r²SCAN predicts that trigonal Si3CSn2 (P3m1) (+4.5% (0001) biaxial strain) (remark: doubtful: the average over energy may be far from the value at the Fermi level itself, and can even change the other way) has an electronic DOS in a window of about ±0.2 eV centered on the Fermi energy of 0.079 states/eV per atom. PBEsol predicts that orthorhombic Cr3B4 (Immm) (+4.5% (100) biaxial strain) has an electronic DOS in a window of about ±0.2 eV centered on the Fermi energy of 0.704 states/eV per atom, an E(ε) − E(0) of 60.71 meV/atom and a mean in-plane stress σ_∥ (positive = tensile) of 26.70 GPa. LDA gives monoclinic Zr3HfSi4 (Pm) an electronic DOS in a window of about ±0.2 eV centered on the Fermi energy of 0.258 states/eV per atom. PBE+D3(BJ) predicts that hexagonal WNbS2Te2 (P-6m2) has an electronic DOS in a window of about ±0.2 eV centered on the Fermi energy of 0.679 states/eV per atom.